Computed values

[r²SCAN+SOC] barium vanadium sulfide (Cc, no. 9): orbital moments (spins along [0.01 0 1], V) = -0.015 μB, orbital moments (spins along b, V) = -0.011 μB
[r2SCAN] Ti4InC2Se (P-6m2): states at the Fermi level per eV per atom of its element (Ti 3d) = 0.45, states at the Fermi level per eV per atom of its element (In 5s) = 0.027, states at the Fermi level per eV per atom of its element (In 5p) = 0.12, states at the Fermi level per eV per atom of its element (C 2p) = 0.020, states at the Fermi level per eV per atom of its element (Se 4p) = 0.028
[r2SCAN] Rb2HfSi2O7 (P21/m): mean Bader basin volume (Rb) = 23.8 Å³, mean Bader basin volume (Hf) = 9.9 Å³, mean Bader basin volume (Si) = 2.8 Å³, mean Bader basin volume (O) = 15.9 Å³
[r2SCAN] Co-Rh compound Co₂Rh (Cm, no. 8): bulk modulus = 227 GPa